Compound; Symmetry; System; Theory; Ionisation energy IE at the slab's level of DFT [eV]; Electron affinity χ at the slab's level of theory [eV]
Be2Al2SnO7; R32; (10-14) surface; r2SCAN+rVV10; 8.58; 5.14